DFT results

At the rev-vdW-DF2//r²SCAN+rVV10 level, the reaction HCl(g) → HCl(surface, split or whole) on bare TiO2-terminated tetragonal SrTiO3(001) after adsorption of 14.9 HCl per nm² (A = 1.21 nm² per surface cell) (remark: not checked against measurements; a rebuilt layer, which a real surface needn't reach) shows a mean reaction energy between zero coverage and this coverage of -0.92 eV and an incremental reaction energy, averaged from 9.9 per nm² up to this coverage of -0.51 eV. At the RPBE//r²SCAN+rVV10 level, the reaction NH3(g) → N(surface) + 3/2 H2(g) on N adsorbed on clean Si(100)-p(2×2) with tilted dimers, 13.5 atoms/nm² (A = 1.18 nm² per surface cell) (remark: r2SCAN+rVV10 missed its lab check on metals; a rebuilt layer, which a real surface needn't reach) shows a mean reaction energy between zero coverage and this coverage of -0.26 eV. According to rev-vdW-DF2//r²SCAN+rVV10, the reaction O(surface) + 2 HF(g) → 2 F(surface) + H2O(g) on initially clean α-MoO3(010) surface with 3.1 O atoms per nm² each replaced by 2 F (A = 1.29 nm² per surface cell) (remark: not checked against measurements; the slab may be too thin) has a mean reaction energy between zero coverage and this coverage of -0.35 eV and an incremental reaction energy, averaged from 1.5 per nm² up to this coverage of -0.50 eV. According to rev-vdW-DF2//r²SCAN+rVV10, the reaction HCl(g) → Cl(surface) + 1/2 H2(g) on pristine p(2×2)-reconstructed Si0.5Ge0.5(100) slab with tilted dimers after Cl adsorption at 6.5 per nm² (A = 1.23 nm² per surface cell) (remark: r2SCAN+rVV10 missed its lab check on metals; one random arrangement of the alloy) has a mean reaction energy between zero coverage and this coverage of -1.39 eV. At the r²SCAN+rVV10 level, the reaction 1/2 S2(g) → S(surface) on S adsorbed on clean Ge(100)-p(2×2) with tilted dimers, 1.6 atoms/nm² (A = 1.28 nm² per surface cell) (remark: this method missed its lab check on metals; a rebuilt layer, which a real surface needn't reach) shows a mean reaction energy between zero coverage and this coverage of -1.73 eV and an incremental reaction energy, averaged from 0.8 per nm² up to this coverage of -1.82 eV. At the r²SCAN+rVV10 level, the reaction 1/2 Br2(g) → Br(surface) on GaAs(110) surface carrying 8.9 adsorbed bromine atoms per nm², with no adsorbates beforehand (A = 1.35 nm² per surface cell) (remark: this method missed its lab check on metals; a rebuilt layer, which a real surface needn't reach) shows a mean reaction energy between zero coverage and this coverage of -1.52 eV and an incremental reaction energy, averaged from 5.9 per nm² up to this coverage of -1.11 eV. At the r²SCAN+rVV10 level, the reaction 1/2 H2(g) → H(surface) on otherwise bare (10-10) surface of β-Si3N4 with 6.0 H adatoms per nm² (A = 1.32 nm² per surface cell) (remark: not checked against measurements; a rebuilt layer, which a real surface needn't reach) shows a mean reaction energy between zero coverage and this coverage of -1.64 eV and an incremental reaction energy, averaged from 4.5 per nm² up to this coverage of -1.48 eV. At the r²SCAN+rVV10 level, the reaction S(g) → S(surface) on initially bare Si-Co-Si-trilayer-terminated CoSi2(111) after adsorption of 12.8 S per nm² (A = 1.10 nm² per surface cell) (remark: not checked against measurements; a rebuilt layer, which a real surface needn't reach) shows a mean reaction energy between zero coverage and this coverage of -4.20 eV. At the RPBE//r²SCAN+rVV10 level, the reaction OH(surface) + HF(g) → F(surface) + H2O(g) on rearranged OH-terminated amorphous Al2O3 with 1.8 OH/nm² replaced by F (A = 1.11 nm² per surface cell) (remark: not checked against measurements; a lower structure may exist; one patch of a glass that a learned potential made) shows an incremental reaction energy, averaged from 0.9 per nm² up to this coverage of -0.30 eV. According to r²SCAN+rVV10, the reaction NH2(surface) + 1/2 Cl2(g) → Cl(surface) + 1/2 N2(g) + H2(g) on GaN(0001) having three Ga–NH2 and one Ga–NH3 per four top-layer Ga atoms, with 2.9 Ga–NH2 per nm² then converted to Ga–Cl (A = 1.05 nm² per surface cell) (remark: not checked against measurements; the polar slab has an unscreened field) has a mean reaction energy between zero coverage and this coverage of -1.12 eV. At the RPBE//r²SCAN+rVV10 level, the reaction H(g) → H(surface) on monolayer MoS2, after adsorbing 1.4 H per nm² (1.40 nm² cell) (remark: not checked against measurements) shows a mean reaction energy between zero coverage and this coverage of -0.87 eV. According to rev-vdW-DF2//r²SCAN+rVV10, the reaction HI(g) → I(surface) + 1/2 H2(g) on I-adsorbed Al(100) (θ = 9.4 I/nm², initially adsorbate-free surface) (A = 1.27 nm² per surface cell) (remark: r2SCAN+rVV10 missed its lab check; a rebuilt layer, which a real surface needn't reach) has a mean reaction energy between zero coverage and this coverage of -1.34 eV. At the RPBE//r²SCAN+rVV10 level, the reaction N(g) → N(surface) on N-adsorbed Rh(100) (θ = 3.5 N/nm², initially adsorbate-free surface) (A = 1.15 nm² per surface cell) (remark: r2SCAN+rVV10 missed its lab check) shows a mean reaction energy between zero coverage and this coverage of -5.19 eV. According to rev-vdW-DF2//r²SCAN+rVV10, the reaction S(g) → S(surface) on initially bare ZrN(100), after adsorbing 7.2 S per nm² (0.84 nm² cell) (remark: not checked against measurements; a rebuilt layer, which a real surface needn't reach; the slab may be too thin) has a mean reaction energy between zero coverage and this coverage of -4.69 eV. At the RPBE//r²SCAN+rVV10 level, the reaction H(surface) + HI(g) → I(surface) + H2(g) on H-capped 4H-SiC(000-1) with 3.1 H per nm² swapped for I (one H on every top C before exchange) (A = 0.98 nm² per surface cell) (remark: r2SCAN+rVV10 missed its lab check on metals; on the hexagonally stacked one of this polytype's two terraces) shows a mean reaction energy between zero coverage and this coverage of 0.73 eV and an incremental reaction energy, averaged from 1.0 per nm² up to this coverage of 0.75 eV. At the r²SCAN+rVV10 level, the reaction 1/2 F2(g) → F(surface) on F-adsorbed Ir(100) (θ = 3.4 F/nm², initially adsorbate-free surface) (A = 1.18 nm² per surface cell) (remark: this method missed its lab check) shows a mean reaction energy between zero coverage and this coverage of -3.07 eV and an incremental reaction energy, averaged from 0.9 per nm² up to this coverage of -3.10 eV. According to rev-vdW-DF2//r²SCAN+rVV10, the reaction HCl(g) → HCl(surface, split or whole) on m-WO3(001), initially bare, θ(HCl) = 0.9 nm⁻² (A = 1.08 nm² per surface cell) (remark: not checked against measurements) has a mean reaction energy between zero coverage and this coverage of -0.54 eV. According to rev-vdW-DF2//r²SCAN+rVV10, the reaction N(g) → N(surface) on N-adsorbed Ru(10-10) (θ = 4.4 N/nm², initially adsorbate-free surface) (A = 0.92 nm² per surface cell) (remark: r2SCAN+rVV10 missed its lab check; r2SCAN+rVV10's magnetism here may be an artefact) has a mean reaction energy between zero coverage and this coverage of -5.95 eV. According to rev-vdW-DF2//r²SCAN+rVV10, the reaction Cl(g) → Cl(surface) on Cl-adsorbed Pd(100) (θ = 0.8 Cl/nm², initially adsorbate-free surface) (A = 1.21 nm² per surface cell) (remark: r2SCAN+rVV10 missed its lab check; its electronic state is in doubt; r2SCAN+rVV10's magnetism here may be an artefact) has a mean reaction energy between zero coverage and this coverage of -3.50 eV. At the HSE06//r²SCAN+rVV10 level, the reaction O(surface) + 2 HF(g) → 2 F(surface) + H2O(g) on fluorinated monoclinic HfO2(001) surface bearing 7.6 bridging F/nm², after 3.8 O/nm² were each substituted by 2 F (A = 1.05 nm² per surface cell) (remark: not checked against measurements; the starting surface has a lower form) shows a mean reaction energy between zero coverage and this coverage of -1.58 eV and an incremental reaction energy, averaged from 2.8 per nm² up to this coverage of -1.46 eV. According to HSE06//r²SCAN+rVV10, the reaction O(surface) + Cl2(g) → 2 Cl(surface) + 1/2 O2(g) on bare ZrO2(001) (monoclinic, rearranged, 5.6 O replaced per nm², 2 Cl added per O removed) (A = 1.07 nm² per surface cell) (remark: not checked against measurements; a rebuilt layer, which a real surface needn't reach) has a mean reaction energy between zero coverage and this coverage of -0.49 eV. At the HSE06//r²SCAN+rVV10 level, the reaction HF(g) → HF(surface, split or whole) on fluorinated anatase TiO2(101), with 5.2 terminal F and 5.2 bridging F per nm², after adsorbing 5.2 HF per nm² (A = 1.16 nm² per surface cell) (remark: not checked against measurements; a rebuilt layer, which a real surface needn't reach) shows a mean reaction energy between zero coverage and this coverage of -0.65 eV and an incremental reaction energy, averaged from 3.4 per nm² up to this coverage of -0.69 eV. At the RPBE//r²SCAN+rVV10 level, the reaction 1/2 H2(g) → H(surface) on H-adsorbed Ag(111) (θ = 27.8 H/nm², initially adsorbate-free surface) (A = 0.86 nm² per surface cell) (remark: r2SCAN+rVV10 missed its lab check; a rebuilt layer, which a real surface needn't reach) shows a mean reaction energy between zero coverage and this coverage of 0.55 eV and an incremental reaction energy, averaged from 20.9 per nm² up to this coverage of 0.79 eV. According to r²SCAN+rVV10, the reaction I(g) → I(surface) on C54-TiSi2(001), restructured from the clean surface, after adsorbing 7.7 I per nm² (A = 1.57 nm² per surface cell) (remark: not checked against measurements; a rebuilt layer, which a real surface needn't reach) has a mean reaction energy between zero coverage and this coverage of -2.66 eV.